At the DFT-HSE06 level, an Y substitutional on Si (YSi) in β-trisilicon tetranitride [P63/m, hexagonal] (charge +1, spin 1, about Cs symmetry, nucleus: N with 2 Si at 1.68 Å and 1 Y at 2.20 Å, 3.0 Å from the atom with the most spin) shows a ¹⁴N A-tensor eigenvalue of smallest magnitude of 2.78 MHz, a principal component of A(¹⁴N) with the second-largest magnitude of 2.80 MHz, a largest-magnitude principal value of the ¹⁴N hyperfine tensor of 5.49 MHz and a part of the ¹⁴N hyperfine constant a_iso due to core-electron spin polarization of -0.70 MHz.